First-principles data

Ni$_{7}$Si$_{3}$ (C2/m)
functional: PET-OMat-S (machine-learned potential)
formation energy from the elements: -0.5 eV per atom

4H hexagonal silver, gallium substitutional (site 2 of 2), dopant: Ga, 25%
functional: r2SCAN meta-GGA
lattice parameter a: 2.931 angstrom
lattice parameter c: 9.157 angstrom
mean dopant-site bond length (CN = 12): 2.858 angstrom
atomic volume change ΔΩ/Ω$_{0}$: -1.624 %

MoRuNi (P2$_{1}$/m)
functional: GGA-PBEsol
cell volume per atom: 13 Å³ per atom

lead (Pb) (I4$_{1}$/amd)
functional: GGA-PBEsol
density of states within about 0.4 eV of the Fermi energy: 0.574 states/eV per atom

TiAl2 (I41/amd), (001) surface, 6.0 Å film
functional: DFT-LDA
remark: doubtful: it includes the strain energy of another functional's geometry
surface energy γ: 1.9 J/m²

ScZr$_{2}$Zn$_{6}$ (P6/mmm), (10-10) slab, 12.8 Å thin film
functional: DFT-LDA
density of states within about 0.2 eV of the Fermi energy: 1.016 states/eV per atom

Zr3Sn (Pm-3m), (111) surface, 10.2 Å film
functional: HSE06 hybrid DFT
remark: doubtful: it includes the strain energy of another functional's geometry
surface energy γ: 1.5 J/m²

LaPtGa$_{2}$Al (Imm2), (100) slab, 4.3 Å thin film
functional: r2SCAN meta-GGA
surface energy γ: 1.3 J/m²

HfMn4Al (F-43m), neutral Al vacancy, 24-atom cell
functional: r2SCAN meta-GGA
remark: doubtful
density of states within about 0.4 eV of the Fermi energy: 0.837 states/eV per atom
degree of spin polarisation around E$_{F}$: -11.42 %
total magnetic moment per cell: 16.99 μ_B
highest spin moment of any atom: 2.254 μ_B

HfNb3O6 (R-3), As substituting for O (3-fold site), 1 in 24
functional: HSE06 hybrid DFT
remark: doubtful: two programs disagree under PBEsol
ΔE$_{sub}$: 7.1 eV

LuWO4Cl (P-1), neutral Lu vacancy, 42-atom cell, from the pure elements
functional: DFT-LDA
remark: doubtful: it includes the strain energy of another functional's geometry
formation energy E$_{f}$: 13.2 eV

1T-niobium disulfide
functional: r2SCAN+D3(BJ)
C33: 51.04 GPa
C44: 16.44 GPa
Poisson's ratio (Voigt–Reuss–Hill average): 0.216